Computed values

* LaYCd2In2 intermetallic in P3m1: PBEsol volume 26 Å³/atom